| compound | space group | case | theory | remark | result |
|---|---|---|---|---|---|
| TiNbCN | P-6m2, #187 | neutral Nb vacancy (next to 4 C and 1 N), simulation box of 36 atoms | PBEsol | - | electronic DOS in a window of about ±0.4 eV centered on the Fermi energy 0.382 states/eV per atom |
| Ba<sub>2</sub>O(100) | P4/nmm, #129 | 10.1-Å-thick slab | MS-PBEl | doubtful: it includes the strain energy of another functional's geometry | surface formation energy 0.21 J/m2 |
| AuAgIn(110) | I4mm, #107 | 11.2-Å-thick slab | PBEsol | - | average nearest-neighbor distance ⟨d<sub>NN</sub>⟩ 2.822 Å; film thickness (nucleus to nucleus) 9.745 Å; minimum nearest-neighbour distance 2.805 Å |
| MgRhZn | I4mm, #107 | - | r2SCAN | - | electronic DOS in a window of about ±0.4 eV centered on the Fermi energy 0.270 states/eV per atom |